Simulation summary

| Compound | Space group | Case | Method | Vacuum work function [eV] |
|---|---|---|---|---|
| Sr-Mg-La-In compound SrMgLaIn | F-43m, No. 216 | (110)-oriented surface, 14.0 Å film | hybrid DFT (HSE06) | 3.21 |
| La-Pd-In compound La2PdIn2 | C2/m, No. 12 | (010)-oriented surface, 6.0 Å film | TASK | 2.47 |
| Ti5Te4 (titanium telluride) | I4/m, No. 87 | (110)-oriented surface, 21.4 Å film | HISS | 3.87 |
| Cr8Ru | I4/mmm | (110) surface, 12.1 Å film | DFT (r2SCAN) | 4.99 |
| Ag-Cu compound Ag3Cu | P4/nmm, No. 129 | (100)-oriented surface, 5.7 Å film | r2SCAN+D3(BJ)-ATM | 4.22 |
| CaLa2O2 (calcium lanthanum oxide) | - | (101)-oriented slab, about 12 Å thick (on the ordered crystal's own axes), with Pr for the outermost La | SOGGA | 2.25 |
| Li-Mg-In compound Li2MgIn | Fm-3m, No. 225 | (110)-oriented surface, 7.0 Å film | hybrid DFT (HSE06) | 3.71 |
| Y6Rh5Ga | Immm | (001) surface, 21.7 Å film | vdW-DF-C09 | 2.89 |